Ti6WO12 in R-3, (10-11) surface, 11.3 Å film / HSE12 / theoretical band gap 0.5 eV
Cu4InMn(10-10) surface in P6_3mc, film thickness 8.4 Å / r²SCAN / density of states within about 0.2 eV of the Fermi level 0.412 states/eV per atom / spin polarisation near the Fermi level -8.19 %
MgLa2GeO6 in R-3, Ba substituting for La, 1 in 6 / mTASK / net spin moment of the cell 1 μB / largest spin moment on one atom 0.184 μB
Cu3Ga4GeSr2 in P-4m2 / SevenNet-0 (machine-learned potential) / elastic constant C44 8.18 GPa / Poisson's ratio (Hill average) 0.412
hexagonal WC in P-6m2, V substituting for W, 1 in 18 / vdW-DF2 (remark: doubtful: it includes the strain energy of another functional's geometry) / substitution energy -0.1 eV
C5Hf2NbTi2 in R-3m / MS-B86bl / density of states within about 0.4 eV of the Fermi level 0.211 states/eV per atom
CGe4, film, in (11-20) orientation,, approximately 7 Å thick, {110} in cubic notation, with silicon replacing the outermost germanium / HSE / theoretical band gap 0.0 eV
CdCuY in P-62m / PET-MAD-S 1.6 (machine-learned potential) / shear modulus (Hill average) 30.21 GPa / Young's modulus (Hill average) 78.89 GPa / elastic constant C11 107.4 GPa / elastic constant C12 35.38 GPa / elastic constant C13 61.52 GPa / elastic constant C33 78.05 GPa
Al5CoNb in P4/mmm, Fe_Co defect, site fraction 1/4 / MS-B86bl / density of states within about 0.4 eV of the Fermi level 0.481 states/eV per atom
ordered W0.5Mo0.5S0.5Se1.5 in Pm, 2D sheet, layer count 1 / r²SCAN+D3(BJ) / mean electron effective mass 0.43 electron masses
Se4SnTi in P2/c / HSE06+D3 / mean spacing of the layers 6.261 Å
Al2Ti in Cmmm, Si_Al defect (site 1 of 3), site fraction 1/24 / PET-MAD-S 1.6 (machine-learned potential) / substitution energy 0.0 eV
CaCu2Si(11-20) surface in R-3m, film thickness 6.1 Å / HSE / work function 4.1 eV
In4NiPd in Fmmm, Mg_In defect, site fraction 1/16 / r²SCAN / density of states within about 0.4 eV of the Fermi level 0.422 states/eV per atom
CMo8P3 in P422 / r²SCAN / formation energy -0.2 eV per atom
Ca2Ni6CuAg3 in Imm2 / r²SCAN / density 7.332 g/cm³ / mean distance to the nearest neighbour 2.560 Å / lattice constant a 5.041 Å / lattice constant b 8.426 Å / lattice constant c 8.738 Å / mean distance from Cu to its 6 nearest neighbours 2.494 Å
PRbS3 in Immm, S_P^{0} defect, 40-atom host supercell / HSE / mean outward shift of the defect site's first shell of neighbours 0.090 Å / largest shift of a host atom 0.369 Å
Ru4NiPt3Al8 in I4/mmm / r²SCAN-L (remark: doubtful: it includes the strain energy of another functional's geometry) / formation energy -0.9 eV per atom
HfNi2Si2 in I4/mmm, Sb_Ni defect, site fraction 1/10 / HISS / density of states within about 0.4 eV of the Fermi level 0.232 states/eV per atom
SnPtS3Se in Cm, Sb substituting for Se (next to 3 Sn), 1 in 6 / r²SCAN+D3(BJ) / lattice constant a 13.29 Å / lattice constant b 3.629 Å / lattice constant c 12.63 Å / mean distance from the doped site to its 3 nearest neighbours 2.899 Å / change in volume per atom 0.933 %
Co5Ga6Ni, film, in (010) orientation,, around 12 Å thick, {110} surface in the parent cubic setting / HSE (remark: doubtful) / work function 4.5 eV
AgI4Li2Na in I-42m / GGA-PBEsol / hole mass (harmonic mean over directions) 0.998 m_e / shear modulus (Hill average) 3.47 GPa / Young's modulus (Hill average) 9.74 GPa / elastic constant C11 20.36 GPa / elastic constant C12 15.16 GPa
Ti3Sn in Cmcm, (010) surface, 15.6 Å film / r²SCAN / surface energy 1.7 J/m²
CsF5Pd2 in C2/c, H_i^{0} defect, 32-atom host supercell / r²SCAN / largest shift of a host atom 1.400 Å